polar orthorhombic hafnium oxide (space group #29), defect pair of a N-for-O substitution and a F-for-O substitution (NO–FO), in its lowest form at each charge by HSE06 (remark: its two charges lie on unlike sites or axes; not checked against measurements) => trap level Et − Ev (2-/0) 5.66 eV, rate of change with pressure of ET − EV for the (0/-2) level 18 meV/GPa, pressure dependence of the (0/-2) level depth below EC, d(EC − ET)/dP -9 meV/GPa
the hcp Ru(0001) / L12 Al3Lu(111) junction, listed from the bottom up, matched at 13:3 surface cells, strained by up to 2.3%, each crystal's close-packed rows turned from the last one's by 16° by PBEsol (remark: the same calculation in r2SCAN missed its lab check; an idealized interface) => work of adhesion between lower Ru and upper Al3Lu 4.10 J m-2
W-for-Ga substitution with extra H near the interface of a-SiO2 capping a-InGaZnO4 (model 2), 2.5 Å into the amorphous InGaZnO4 from interface 1 by HSE06 (remark: one site in one model; the passivant doesn't stay bonded at the defect; its depth differs with its charge) => total spin moment in charge state +3 1 μ_B, largest Hirshfeld atomic magnetic moment, on In, in charge state +3 0.42 μ_B
pristine NiSi(010) in the Pnma setting with b as the smallest lattice parameter, Mg atom (in C5H5Mg; bonded to 5 C, and to 2 Ni of the surface) of reacted MgCp2 (split into C5H5Mg (on Ni) and C5H5 (on Ni and Si)), coverage 0.89 per nm² by RPBE ΔSCF on r2SCAN+rVV10 geometries (remark: not checked against measurements; the thin slab distorts; the surface is metastable, as it has a lower form; other products may be lower) => core-level Mg 2p3/2 binding-energy shift (relative to Mg bonded to 10 C in gaseous MgCp2, after adding the adsorbate-free surface's work function) -1.90 eV
free-standing (100)-cut membrane of rutile-structured TiO2 (P42/mnm) comprising 6 cationic layers, 2×2 cell, with 3 H2O taken up on each face per 54 Å² cell by one-shot HSE06 on r2SCAN+rVV10 orbitals and geometries (remark: not checked against measurements; sensitive to the arrangement of H) => ΔIP vs. bare film (bulk VBM reference, mean of both surfaces) -1.17 eV
Si-doped InP (F-43m, 6.1×10²⁰ cm⁻³, 3.12% of P sites substituted), periodic array of neutral dopants, at the undoped r2SCAN+rVV10 lattice, no spin-orbit coupling by TASK on r2SCAN geometries (remark: not checked against measurements) => free-hole count per dopant 1
tetragonal calcium disilicide (space group #141), r2SCAN structure by r2SCAN + Boltzmann transport with a constant mean free path (remark: this method missed its lab check; the bands' parts of the mean Hall coefficient nearly cancel, so unequal scattering could change even its sign) => low-field ordinary Hall constant at 295 K for a field applied along the a direction (positive if hole-like) 1.40 ×10⁻¹⁰ m³/C, initial slope dρ_H/dB of the ordinary Hall resistivity at 295 K for B ∥ c (negative if electron-like) 0.927 ×10⁻¹⁰ m³/C, ordinary RH at 295 K (low-field limit, directional average, negative if electron-like) 1.24 ×10⁻¹⁰ m³/C
reaction of H3PO4(aq) with the silicon nitride model cage Si4(NH)6 that breaks the Si–N bond of SiF-NH at one corner (remaining corners terminated with H), 3 further explicit waters, etchant at 1 mol/L, associative path by r2SCAN-D4/SMD//B3LYP-D4 (remark: this method missed its lab check) => Gibbs free energy of the reactant complex relative to the separated reactants at 25 °C -2.2 kJ/mol, ΔG_TS1 relative to the sum of the isolated reactants (Si–O bond making, T = 25 °C) 22.0 kJ/mol, Gibbs free energy at 25 °C of adduct intermediate Int1 referenced to the infinitely separated reactants -24.3 kJ/mol, Gibbs free energy change from the separated reactants to the second intermediate, an adduct, at 25 °C -30.1 kJ/mol, G_rel of the product complex (25 °C, reference: infinitely separated reactants) -137.5 kJ/mol
gas-phase dissociative ionization e⁻ + StBu → tBu⁺ + S + 2 e⁻, parent molecule: tert-butanethiyl radical by B2GP-PLYP-D3(BJ)//ωB97X-D3(BJ) (remark: not checked against measurements) => 0 K thermochemical limit for the reaction 9.58 eV
aqueous equilibrium [TiO2Cl(OH)]²⁻ + Cl⁻ + H⁺ ⇌ [TiOCl2(OH)2]²⁻ by ωB97M-V/C-PCM//B3LYP-D4 with no outer waters and a literature proton hydration energy (remark: not checked against measurements, and ωB97M-V/SMD's mean absolute error on binding constants is 8.1 log units) => logarithm of the equilibrium constant (log_10 K) at 25 °C 17.8
an uncharged 180° domain wall in an NbOI2-type monolayer of NbOBr2, at +4% strain along the metal-oxygen chain axis with the other axis held, started between two pairs of chains, two walls per 4 cells by r2SCAN+rVV10 (remark: not checked against measurements; the wall may be at a saddle, and functionals differ widely) => domain wall formation energy (< 0 when stripe domains are lower in energy) 0.73 meV/Å, wall width (from the steepest gradient between rows) 4.0 Å, max. polar off-centering between DWs divided by the monodomain value 1
C6H6* on CO-precovered Rh(111), 7.9 CO nm⁻², 1.01 nm² cell by optB88-vdW//rev-vdW-DF2 (remark: the same calculation in rev-vdW-DF2 missed its lab check on clean surfaces; an adsorbed state may be short-lived) => shift in adsorption energy vs. the clean surface (positive if weaker) 0.58 eV
Ru(cyclo[CH2CHCHCHCHCH]) adsorbed on Ru(0001) precovered with 9.8 O per nm², 1.02 nm² cell by rev-vdW-DF2 => Bader net charge Q_ads 0.70 e, Δφ on adsorption -1.66 eV, maximum harmonic vibrational wavenumber of the adsorbate 3098 cm^-1
F2 adsorbed on bare β-Ga2O3(010), coverage 0.73 per nm², reacted: split into 2 × F (on Ga), 1 F-F bond opened by rev-vdW-DF2//r2SCAN+rVV10 (remark: not checked against measurements; its spin isn't that in which it was relaxed; the program warned about an electronic state; the gap nearly closes, so it's sensitive to the cell and method; the surface is metastable, as it has a lower form) => reactive adsorption energy relative to the gas-phase molecule (negative = exothermic) -5.67 eV
clean molybdenum (110) surface, Mo(CO)6 adsorbed on a full inhibitor layer of 1,3-dimethylimidazol-2-ylidene (bound by IMe → C5H7N2* + ½ H2; 2.6 per nm²), less one molecule per cell,, 1.54 nm² cell by transition-state theory on optB88-vdW//r2SCAN+rVV10 (remark: not checked against measurements; with estimated vibrations) => log10(k_des/s⁻¹) for molecular desorption at 150 °C 10.6, log10(k_des/s⁻¹) for molecular desorption at 250 °C 12.5
CrO2F2(OH)⁻ (aq), trigonal bipyramidal, singlet by B3LYP-D4/C-PCM with no outer waters => max. harmonic vib. freq. 3747 cm^-1
monoclinic zirconia (space group #14), N-for-O substitution (NO), charge +2, spin 1/2, on the O site with 3 Zr at a mean 2.09 Å, about C1 symmetry, nucleus: O with 3 Zr at 2.07 to 2.18 Å, 2.63 Å from the atom with the most spin by PBEsol on HSE06 geometries => Fermi contact hyperfine coupling a_iso of ¹⁷O -3.66 MHz, anisotropic ¹⁷O hyperfine coupling constant b (A∥ = a + 2b) -5.97 MHz, Voronoi spin population of the atom 0.040 electrons
amorphous InZnO_x (In/Zn = 1/1), Zn atom (neighbours O at 1.84, 1.89 and 2.01 Å; nearest metal Zn at 2.82 Å; 2.4 Å from the defect) at an O vacancy (charge +1; the missing O was bonded to 1 In and 3 Zn; nearest metals In at 1.7 Å, Zn at 2.2 Å, Zn at 2.4 Å, Zn at 2.9 Å and Zn at 3.3 Å) by LAK on r2SCAN geometries (remark: not checked against measurements; a learned potential made the glass; it may ionize in a larger cell; the isotropic part lacks core polarization; this form is never the stable one in HSE06) => ⁶⁷Zn isotropic hf coupling 1.8 MHz, ⁶⁷Zn HFC tensor principal value of least magnitude -0.2 MHz, intermediate-magnitude ⁶⁷Zn A-tensor principal component -5.3 MHz, largest-magnitude principal component of the zinc-67 hyperfine interaction 11.0 MHz
gas-phase dissociative electron attachment e⁻ + SnMe3(vinyl) → SnMe3 + C2H3⁻ by PBE0-D3(BJ)//ωB97X-D3(BJ) (remark: not checked against measurements) => 0 K thermochemical limit for the reaction 2.68 eV
2×1-reconstructed Si0.5Ge0.5(100) surface, one F per dimer atom, etch step (*Si)2GeF2 + HF(g) → (*Si)GeF3 + *SiH (HF breaking the Ge-Si back bond; once the site has reacted with 1 F2), at a site where one Ge atom starts bonded to F at 1.72, F at 1.77, Si at 2.39, Si at 2.40 Å, 1.22 nm² cell by r2SCAN+rVV10 (remark: one random arrangement of the alloy) => new germanium–fluorine bond length in the product 1.70 Å, new silicon–hydrogen bond length in the product 1.49 Å
atomic O adsorbed on hydroxylated bixbyite Y2O3(111), with 3.1 bridging OH per nm², coverage 0.52 per nm² by r2SCAN+rVV10 (remark: a bond of the surface opens) => surface preparation energy (distortion to the adsorption geometry) 1.75 eV, interaction energy of the deformed adsorbate and surface -4.77 eV, nonlocal correlation contribution to the adsorption energy (dispersion) -0.10 eV, change in zero-point vibrational energy on adsorption 0.08 eV, maximum harmonic frequency of the adsorbate 862 cm^-1
clean (100) surface of MgO, surface Mg atom (bonded to 5 O, and to N of the adsorbate; 0.1 Å above the adsorbate-free surface's top heavy atom; one of 2 alike) beside intact adsorbed N2H4, coverage 0.71 per nm² by PBEsol ΔSCF on r2SCAN+rVV10 geometries => Mg 2p3/2 BE shift from the substrate signal 0.62 eV
Zr3Al (space group Pm-3m), interstitial Cl by LAK + defect scattering theory (remark: not checked against measurements) => residual resistivity increase per at.% of defects, dilute limit 34.5 μΩ cm per at.%
In-Ga-Zn oxide (amorphous, 1:1:2 metal atomic ratio), O atom (bonded to 1 In, 1 Ga and 1 Zn; 2.95 Å from the defect) at an O vacancy (charge +2; the missing O was bonded to 2 Ga and 1 Zn; nearest metals Ga at 1.7 Å, Zn at 1.9 Å, Ga at 1.9 Å, Zn at 3.3 Å and In at 3.3 Å) by r2SCAN (remark: not checked against measurements; a learned potential made the glass; the structure isn't a minimum in HSE06; includes a lasting rearrangement of the glass; without the cell's charged background, about 0.2 eV higher per unit of positive charge; with the core hole its sign may differ) => initial-state ΔBE(O 1s) vs. the O mean in the defect-free film -0.18 eV, initial-state O 1s core-level binding energy shift relative to the same atom in the defect-free structure 0.16 eV